First-principles data

AlNbO4 (aluminum niobate) [#109] by HSE12s -> elastic Debye temperature 778.9 K